CuLaMg (C2/m, monoclinic), at 2 GPa by AM05 → density of states within about 0.2 eV of the Fermi level 0.889 states/eV per atom